HSE gives Ag2SiSeTe2 (space group Cmc2_1, #36) (+1.6% biaxial strain in the (100) plane) a calculated electronic band gap of 0.89 eV.
TASK gives ZnSnS (space group P3m1) a calculated electronic band gap of 0.00 eV.
SCAN predicts that V2Al2BaO8 (space group P-3, #147) (on the lattice of BaAl2Zr2O8) has a calculated electronic band gap of 0.00 eV.
DD-r2SCANH predicts that InNa3Cl6 (space group R3, #146) (at 4 GPa) has a calculated electronic band gap of 7.44 eV.